Calculated properties

crystal  symmetry  system  theory  lowest ω_opt(Γ) (< 0 if imaginary) [cm^-1]
lanthanum disilicate (La2Si2O7)  Fd-3m, cubic  -1.6% [001] uniaxial strain  r²SCAN+rVV10  40.66